Calculated properties

r2SCAN with spin–orbit coupling gives orthorhombic RuTiSi (Pnma) (remark: The undoped crystal's own electrons and holes change the coefficient by 10 μV/K or more up to 10²¹ per cm³ at 300 K, up to 10²¹ at 600 K and up to 10²¹ at 900 K, and the second set's often at heavier doping and lower temperature too. Those values, of which some even have their sign reversed, hang on the overlap, and on giving electrons and holes the same relaxation time. HSE06 gives these bands no gap) a undoped Seebeck coefficient with scattering by density of states (300 K) of 6 μV/K, a undoped Seebeck coefficient with scattering by density of states (600 K) of 12 μV/K and a undoped Seebeck coefficient with scattering by density of states (900 K) of 7 μV/K.
r2SCAN with spin–orbit coupling gives orthorhombic LaTaON2 (lanthanum tantalum oxynitride) (Fmmm) (remark: The undoped crystal's own electrons and holes change the coefficient by 10 μV/K or more up to 10¹⁹ per cm³ at 900 K, and the second set's often at heavier doping and lower temperature too. Those values hang on the gap, and on giving electrons and holes the same relaxation time. r2SCAN usually makes a gap too narrow. HSE06 gives these bands a gap of 1.60 eV) a undoped Seebeck coefficient with scattering by density of states (600 K) of -632 μV/K and a undoped Seebeck coefficient with scattering by density of states (900 K) of -456 μV/K.
r2SCAN with spin–orbit coupling gives chalcopyrite silver aluminium telluride a undoped Seebeck coefficient with scattering by density of states (900 K) of -879 μV/K.
r2SCAN with spin–orbit coupling predicts that monoclinic CdHg2Te3 (Cc) (remark: The undoped crystal's own electrons and holes change the coefficient by 10 μV/K or more up to 10¹⁹ per cm³ at 300 K, up to 10¹⁹ at 600 K and up to 10²⁰ at 900 K, and the second set's often at heavier doping and lower temperature too. Those values, of which some even have their sign reversed, hang on the gap, and on giving electrons and holes the same relaxation time. r2SCAN can close a real gap. HSE06 gives these bands a gap of 0.18 eV) has a undoped Seebeck coefficient with scattering by density of states (300 K) of -47 μV/K, a undoped Seebeck coefficient with scattering by density of states (600 K) of -41 μV/K and a undoped Seebeck coefficient with scattering by density of states (900 K) of -38 μV/K.
r2SCAN with spin–orbit coupling predicts that monoclinic SiTe (silicon monotelluride) (Cm) (remark: The undoped crystal's own electrons and holes change the coefficient by 10 μV/K or more up to 10¹⁸ per cm³ at 600 K and up to 10¹⁹ at 900 K, and the second set's often at heavier doping and lower temperature too. Those values, of which some even have their sign reversed, hang on the gap, and on giving electrons and holes the same relaxation time. r2SCAN usually makes a gap too narrow. HSE06 gives these bands a gap of 0.92 eV) has a undoped Seebeck coefficient with scattering by density of states (300 K) of -643 μV/K, a undoped Seebeck coefficient with scattering by density of states (600 K) of -263 μV/K and a undoped Seebeck coefficient with scattering by density of states (900 K) of -146 μV/K.
r2SCAN with spin–orbit coupling predicts that tetragonal V4Ag2CaO12 (P4/nbm) (remark: The holes are so heavy that they may hop rather than move in bands, which the calculation assumes) has a undoped Seebeck coefficient with scattering by density of states (900 K) of 324 μV/K.
r2SCAN with spin–orbit coupling gives tetragonal Sn2ZnBeAs4 (I-4) (remark: The undoped crystal's own electrons and holes change the coefficient by 10 μV/K or more up to 10¹⁸ per cm³ at 900 K, and the second set's often at heavier doping and lower temperature too. Those values hang on the gap, and on giving electrons and holes the same relaxation time. r2SCAN usually makes a gap too narrow. HSE06 gives these bands a gap of 1.09 eV) a undoped Seebeck coefficient with scattering by density of states (600 K) of -527 μV/K and a undoped Seebeck coefficient with scattering by density of states (900 K) of -321 μV/K.
r2SCAN with spin–orbit coupling predicts that Cu2HgGeSe3S (Cm) (remark: The undoped crystal's own electrons and holes change the coefficient by 10 μV/K or more up to 10¹⁹ per cm³ at 300 K, up to 10²⁰ at 600 K and up to 10²⁰ at 900 K, and the second set's often at heavier doping and lower temperature too. Those values, of which some even have their sign reversed, hang on the gap, and on giving electrons and holes the same relaxation time. r2SCAN usually makes a gap too narrow. HSE06 gives these bands a gap of 0.58 eV) has a undoped Seebeck coefficient with scattering by density of states (300 K) of -79 μV/K, a undoped Seebeck coefficient with scattering by density of states (600 K) of -49 μV/K and a undoped Seebeck coefficient with scattering by density of states (900 K) of -34 μV/K.
r2SCAN with spin–orbit coupling gives orthorhombic CdCu2GeSe2S2 (Fmm2) (remark: The undoped crystal's own electrons and holes change the coefficient by 10 μV/K or more up to 10¹⁸ per cm³ at 600 K and up to 10¹⁹ at 900 K, and the second set's often at heavier doping and lower temperature too. Those values, of which some even have their sign reversed, hang on the gap, and on giving electrons and holes the same relaxation time. r2SCAN usually makes a gap too narrow. HSE06 gives these bands a gap of 1.19 eV) a undoped Seebeck coefficient with scattering by density of states (300 K) of -765 μV/K, a undoped Seebeck coefficient with scattering by density of states (600 K) of -359 μV/K and a undoped Seebeck coefficient with scattering by density of states (900 K) of -224 μV/K.
HSE06 with spin–orbit coupling predicts that monoclinic AuGeP (C2) has a undoped Seebeck coefficient with scattering by density of states (300 K) of -406 μV/K, a undoped Seebeck coefficient with scattering by density of states (600 K) of -229 μV/K and a undoped Seebeck coefficient with scattering by density of states (900 K) of -137 μV/K.
r2SCAN with spin–orbit coupling gives spinel tin(IV) nitride (remark: The undoped crystal's own electrons and holes change the coefficient by 10 μV/K or more up to 10¹⁹ per cm³ at 900 K, and the second set's often at heavier doping and lower temperature too. Those values, of which some even have their sign reversed, hang on the gap, and on giving electrons and holes the same relaxation time. r2SCAN usually makes a gap too narrow. HSE06 gives these bands a gap of 1.64 eV) a undoped Seebeck coefficient with scattering by density of states (600 K) of -620 μV/K and a undoped Seebeck coefficient with scattering by density of states (900 K) of -372 μV/K.
HSE06 with spin–orbit coupling predicts that triclinic SnIn5Sb3Te (P1) has a undoped Seebeck coefficient with scattering by density of states (300 K) of -176 μV/K, a undoped Seebeck coefficient with scattering by density of states (600 K) of -87 μV/K and a undoped Seebeck coefficient with scattering by density of states (900 K) of -55 μV/K.
r2SCAN with spin–orbit coupling predicts that monoclinic In3BiS4 (Cc) (remark: The undoped crystal's own electrons and holes change the coefficient by 10 μV/K or more up to 10¹⁸ per cm³ at 600 K and up to 10¹⁹ at 900 K, and the second set's often at heavier doping and lower temperature too. Those values, of which some even have their sign reversed, hang on the gap, and on giving electrons and holes the same relaxation time. r2SCAN usually makes a gap too narrow. HSE06 gives these bands a gap of 1.05 eV) has a undoped Seebeck coefficient with scattering by density of states (600 K) of -665 μV/K and a undoped Seebeck coefficient with scattering by density of states (900 K) of -438 μV/K.
r2SCAN with spin–orbit coupling gives BaAgBi (P63/mmc) (remark: The undoped crystal's own electrons and holes change the coefficient by 10 μV/K or more up to 10¹⁹ per cm³ at 300 K, up to 10¹⁹ at 600 K and up to 10²⁰ at 900 K, and the second set's often at heavier doping and lower temperature too. Those values, of which some even have their sign reversed, hang on the overlap, and on giving electrons and holes the same relaxation time. r2SCAN can close a real gap) a undoped Seebeck coefficient with scattering by density of states (300 K) of 26 μV/K, a undoped Seebeck coefficient with scattering by density of states (600 K) of 37 μV/K and a undoped Seebeck coefficient with scattering by density of states (900 K) of 46 μV/K.
HSE06 with spin–orbit coupling predicts that orthorhombic SrBaGe (Pnma) has a undoped Seebeck coefficient with scattering by density of states (300 K) of -395 μV/K, a undoped Seebeck coefficient with scattering by density of states (600 K) of -225 μV/K and a undoped Seebeck coefficient with scattering by density of states (900 K) of -172 μV/K.
HSE06 with spin–orbit coupling gives LiNbO3-type ZnPbO3 a undoped Seebeck coefficient with scattering by density of states (900 K) of -584 μV/K.
HSE06 with spin–orbit coupling predicts that orthorhombic In4S3 (Pnnm) has a undoped Seebeck coefficient with scattering by density of states (600 K) of -651 μV/K and a undoped Seebeck coefficient with scattering by density of states (900 K) of -498 μV/K.
r2SCAN with spin–orbit coupling predicts that cubic zinc telluride has a undoped Seebeck coefficient with scattering by density of states (900 K) of -874 μV/K.
r2SCAN with spin–orbit coupling predicts that HgZnS2 (P-4m2) (remark: The undoped crystal's own electrons and holes change the coefficient by 10 μV/K or more up to 10¹⁸ per cm³ at 900 K, and the second set's often at heavier doping and lower temperature too. Those values hang on the gap, and on giving electrons and holes the same relaxation time. r2SCAN usually makes a gap too narrow. HSE06 gives these bands a gap of 1.54 eV) has a undoped Seebeck coefficient with scattering by density of states (600 K) of -741 μV/K and a undoped Seebeck coefficient with scattering by density of states (900 K) of -486 μV/K.
r2SCAN with spin–orbit coupling gives rhombohedral Cd4KAs3 (R-3m) (remark: The undoped crystal's own electrons and holes change the coefficient by 10 μV/K or more up to 10¹⁹ per cm³ at 300 K, up to 10²⁰ at 600 K and up to 10²⁰ at 900 K, and the second set's often at heavier doping and lower temperature too. Those values, of which some even have their sign reversed, hang on the gap, and on giving electrons and holes the same relaxation time. r2SCAN usually makes a gap too narrow) a undoped Seebeck coefficient with scattering by density of states (300 K) of -152 μV/K, a undoped Seebeck coefficient with scattering by density of states (600 K) of -139 μV/K and a undoped Seebeck coefficient with scattering by density of states (900 K) of -117 μV/K.
r2SCAN with spin–orbit coupling predicts that monoclinic PdCuRbSe5 (P2_1/m) (remark: The undoped crystal's own electrons and holes change the coefficient by 10 μV/K or more up to 10¹⁸ per cm³ at 900 K, and the second set's often at heavier doping and lower temperature too. Those values hang on the gap, and on giving electrons and holes the same relaxation time. r2SCAN usually makes a gap too narrow. HSE06 gives these bands a gap of 1.75 eV) has a undoped Seebeck coefficient with scattering by density of states (600 K) of -411 μV/K and a undoped Seebeck coefficient with scattering by density of states (900 K) of -335 μV/K.
r2SCAN with spin–orbit coupling gives monoclinic GaCd2CuS4 (Cm) (remark: The undoped crystal's own electrons and holes change the coefficient by 10 μV/K or more up to 10¹⁸ per cm³ at 300 K, up to 10¹⁹ at 600 K and up to 10²⁰ at 900 K, and the second set's often at heavier doping and lower temperature too. Those values, of which some even have their sign reversed, hang on the gap, and on giving electrons and holes the same relaxation time. r2SCAN usually makes a gap too narrow. HSE06 gives these bands a gap of 1.13 eV) a undoped Seebeck coefficient with scattering by density of states (300 K) of -422 μV/K, a undoped Seebeck coefficient with scattering by density of states (600 K) of -205 μV/K and a undoped Seebeck coefficient with scattering by density of states (900 K) of -142 μV/K.
r2SCAN with spin–orbit coupling gives PdSe (P42/m) (remark: The undoped crystal's own electrons and holes change the coefficient by 10 μV/K or more up to 10²⁰ per cm³ at 300 K, up to 10²¹ at 600 K and up to 10²¹ at 900 K, and the second set's often at heavier doping and lower temperature too. Those values, of which some even have their sign reversed, hang on the overlap, and on giving electrons and holes the same relaxation time. r2SCAN can close a real gap. HSE06 gives these bands a gap of 0.29 eV) a undoped Seebeck coefficient with scattering by density of states (300 K) of -92 μV/K, a undoped Seebeck coefficient with scattering by density of states (600 K) of -71 μV/K and a undoped Seebeck coefficient with scattering by density of states (900 K) of -57 μV/K.
HSE06 with spin–orbit coupling gives rhombohedral Ge4Te3Se (R3m) a undoped Seebeck coefficient with scattering by density of states (300 K) of -299 μV/K, a undoped Seebeck coefficient with scattering by density of states (600 K) of -172 μV/K and a undoped Seebeck coefficient with scattering by density of states (900 K) of -114 μV/K.